Calculated properties

## low-cristobalite SiO2(101) carrying 4.9 single (Q³) SiOH groups per 100 Å², reaction Al-O-H* + LaCp3 → Al-O-La(C5H5)2* + CpH (next cycle's ligand exchange; following O-H* + AlMe3 → O-AlMe2* + CH4 and then O-AlMe2* + H2O → O-AlMe(OH)* + CH4 and then O-AlMe(OH)* + H2O → O-Al(OH)2* + CH4; the grafted Al is bonded to one O and one OH of the surface), A_cell = 1.63 nm²
transition-state theory on rev-vdW-DF2//r2SCAN+rVV10 results
remark: r2SCAN+rVV10 missed its lab check on barriers; the products lie above the transition state; the reference surface relaxed to a lower form; the starting fragment isn't quite the equation's
common logarithm of the rate coefficient in s⁻¹ for reaction from the adsorbed state at T = 100 °C: 9.1
common logarithm of the rate coefficient in s⁻¹ for reaction from the adsorbed state at T = 200 °C: 10.0
common logarithm of the rate coefficient in s⁻¹ for reaction from the adsorbed state at T = 300 °C: 10.5
common logarithm of the rate coefficient in s⁻¹ for reaction from the adsorbed state at T = 400 °C: 10.9